| compound | symmetry | system | method | remark | activation energy for net-transport (non-tracer) diffusion of Pd in the basal plane at 300 °C [eV] | activation volume for Pd diffusion perpendicular to the c axis, net transport rather than tracer [atomic volumes] |
|---|---|---|---|---|---|---|
| palladium silicide | P-62m | stoichiometric composition | r2SCAN + transition-state theory with r2SCAN vibrations | this method missed its lab check on diffusion in compounds; the crystal distorts easily, so it may depend on the cell; a lower path may exist | 0.95 | 0.44 |